Computed values

Within r2SCAN meta-GGA, MnFe4Hg in P4/nmm, no. 129 is found to have a largest local moment of 3.71 μB, a μ_0M_s of 2.02 T, an abs(P(E_F)) of 52 % and an energy gain of the FM state over the most stable alternative spin configuration of 4 meV per magnetic atom.
Within r2SCAN meta-GGA, BaLa3Al4O12 in Im-3m, no. 229 (remark: the magnetic order is undecided) is found to have a largest local moment of 0.08 μB, a μ_0M_s of 0.05 T and an abs(P(E_F)) of 75 %.
Co15IrPt56 in P-31m, no. 162 was studied in r2SCAN meta-GGA, where its largest local moment equals 2.32 μB, its μ_0M_s equals 0.54 T, its abs(P(E_F)) equals 9 % and its energy gain of the FM state over the most stable alternative spin configuration equals 9 meV per magnetic atom.
TaMoO4 in P2/c was studied in HSE06 hybrid DFT, where its largest local moment equals 1.62 μB, its μ_0M_s equals 0.00 T and its energy gain of the FM state over the most stable alternative spin configuration equals -145 meV per magnetic atom.
Fe5Sn7 in I4mm, no. 107 was studied in r2SCAN meta-GGA, where its largest local moment equals 2.64 μB, its μ_0M_s equals 0.00 T, its abs(P(E_F)) equals 0.00 % and its energy gain of the FM state over the most stable alternative spin configuration equals -10 meV per magnetic atom.
Within r2SCAN meta-GGA, FeRh in P4/nmm, no. 129 is found to have a largest local moment of 3.16 μB, a μ_0M_s of 1.80 T, an abs(P(E_F)) of 46 % and an energy gain of the FM state over the most stable alternative spin configuration of 16 meV per magnetic atom. As measured, FeRh (CsCl type, Pm-3m) has an ordered moment of 3.2 μB (for Fe, antiferromagnetic phase, neutron diffraction). As measured, FeRh (CsCl-type, Pm-3m) has a saturation moment per atom of 1.85 μB (polycrystal, 52.0 at.% Rh; high-temperature ferromagnetic phase, extrapolated to 0 K, magnetization).
PbMnO3 in P63mc was studied in r2SCAN+U, where its largest local moment equals 2.55 μB, its μ_0M_s equals 0.00 T and its energy gain of the FM state over the most stable alternative spin configuration equals -80.8 meV per magnetic atom.
Within r2SCANh, LiMnCrO4 in P4122, no. 91 is found to have a largest local moment of 2.58 μB, a μ_0M_s of 0.00 T and an energy gain of the FM state over the most stable alternative spin configuration of -15 meV per magnetic atom.
Hf3NbCo8 in R3m was studied in r2SCAN meta-GGA, where its largest local moment equals 1.45 μB, its μ_0M_s equals 0.67 T, its abs(P(E_F)) equals 29 % and its energy gain of the FM state over the most stable alternative spin configuration equals 11 meV per magnetic atom.
Within DFT-LDA, Sc6Ta2C7 in Fm-3m, no. 225 (remark: the magnetic order is undecided) is found to have a largest local moment of 0.03 μB, a μ_0M_s of 0.04 T and an abs(P(E_F)) of 61 %.
Cr2B9P13 in P3m1, no. 156 was studied in r2SCAN meta-GGA, where its largest local moment equals 0.62 μB, its μ_0M_s equals 0.00 T, its abs(P(E_F)) equals 0.00 % and its energy gain of the FM state over the most stable alternative spin configuration equals -4 meV per magnetic atom.
Within r2SCAN+U, Cs3Ce(PO4)2 in P-3m1, no. 164 (remark: the magnetic order is undecided) is found to have a largest local moment of 0.94 μB, a μ_0M_s of 0.04 T and an energy gain of the FM state over the most stable alternative spin configuration of 0.0 meV per magnetic atom.
Mg8TiHg7 in P4/mmm, no. 123 was studied in r2SCAN meta-GGA, where its largest local moment equals 1.48 μB, its μ_0M_s equals 0.00 T, its abs(P(E_F)) equals 0.00 % and its energy gain of the FM state over the most stable alternative spin configuration equals -68 meV per magnetic atom.
Within HSE06 hybrid DFT, Mg4Ni3O8 in Cmmm, no. 65 is found to have a largest local moment of 1.65 μB, a μ_0M_s of 0.00 T and an energy gain of the FM state over the most stable alternative spin configuration of -89 meV per magnetic atom.
TaFeAl in Cmcm, no. 63 was studied in r2SCAN meta-GGA, where its largest local moment equals 2.36 μB, its μ_0M_s equals 0.00 T, its abs(P(E_F)) equals 0.00 % and its energy gain of the FM state over the most stable alternative spin configuration equals -38 meV per magnetic atom.
ZrCo2Al5 in I4/mmm, no. 139 was studied in r2SCAN meta-GGA (remark: the magnetic order is undecided), where its largest local moment equals 0.28 μB, its μ_0M_s equals 0.05 T, its abs(P(E_F)) equals 18 % and its energy gain of the FM state over the most stable alternative spin configuration equals 3 meV per magnetic atom.
Li5Ru4O12 in P2/m was studied in r2SCAN meta-GGA, where its largest local moment equals 1.47 μB, its μ_0M_s equals 0.00 T and its energy gain of the FM state over the most stable alternative spin configuration equals -54 meV per magnetic atom.
Within r2SCAN meta-GGA, Pb4Ir3WO14 in R-3m is found to have a largest local moment of 0.18 μB, a μ_0M_s of 0.06 T, an abs(P(E_F)) of 8 % and an energy gain of the FM state over the most stable alternative spin configuration of 5 meV per magnetic atom.
Cu8Cd3AlSn3MoSe12S4 in Pm, no. 6 was studied in r2SCAN meta-GGA, where its largest local moment equals 1.75 μB and its μ_0M_s equals 0.05 T.
Within r2SCAN+U, LaMn2AuTe2O12 in C2/c, no. 15 is found to have a largest local moment of 3.25 μB, a μ_0M_s of 0.00 T and an energy gain of the FM state over the most stable alternative spin configuration of -8 meV per magnetic atom.
Ag3AuRu2(SO4)6 in P-1 was studied in r2SCAN meta-GGA (remark: the magnetic order is undecided), where its largest local moment equals 0.87 μB, its μ_0M_s equals 0.05 T and its abs(P(E_F)) equals 100 %.
BaLa4Dy4Ru6 in P4/mmm, no. 123 was studied in r2SCAN meta-GGA (remark: 4f moments left out; the magnetic order is undecided), where its largest local moment equals 0.20 μB, its μ_0M_s equals 0.00 T, its abs(P(E_F)) equals 0.00 % and its energy gain of the FM state over the most stable alternative spin configuration equals 0.0 meV per magnetic atom.
AgPt3F18 in R-3, no. 148 was studied in r2SCAN meta-GGA (remark: the magnetic order is undecided), where its largest local moment equals 0.54 μB, its μ_0M_s equals 0.14 T, its abs(P(E_F)) equals 100 % and its energy gain of the FM state over the most stable alternative spin configuration equals 3 meV per magnetic atom.
Within r2SCAN+rVV10, Ti2GeSe in Pmma, no. 51 is found to have a largest local moment of 0.74 μB, a μ_0M_s of 0.00 T, an abs(P(E_F)) of 0.00 % and an energy gain of the FM state over the most stable alternative spin configuration of -41 meV per magnetic atom.